According to DFT-r2SCAN, orthorhombic Sr4RhTaO8 (Cmmm) has a rigidity modulus of 76.5 GPa, an E-modulus of 195 GPa, a ν of 0.27, a ρ_calc of 6.42 g/cc, a bulk modulus (K) of 142 GPa and a universal anisotropic index of 0.52. At the DFT-r2SCAN level, tetragonal Mg5PdIn2Ga2 (P4/mbm) shows a hyperbolic spectral bandwidth Δ(ħω) of 0.00 eV and a mean imaginary dielectric constant ε₂ due to interband transitions at wavelengths of 800 to 2500 nm of 86. According to r2SCAN+U+rVV10 shifted to the HSE06 gap, triclinic NiSb2F12 (P-1) has a direct absorption onset at α = 1 μm⁻¹ of 6.30 eV, a calculated optical absorption onset relative to Eg of 0.46 eV, a direct absorption onset at α = 10 μm⁻¹ of 6.79 eV, a 589 nm absorption coefficient due to k-conserving transitions of 0.00 per μm and a maximum theoretical PV efficiency for a 0.5-micrometer-thick absorber (direct absorption only) of 0.0 %. According to r2SCAN+U, monoclinic V4O9 (C2/m) has an elastic modulus c44 of 23.9 GPa, an elastic modulus c55 of 32.6 GPa, an elastic modulus c66 of 63.0 GPa, an elastic modulus c15 of -1.6 GPa, an elastic modulus c25 of -4.1 GPa and an elastic modulus c35 of -0.7 GPa.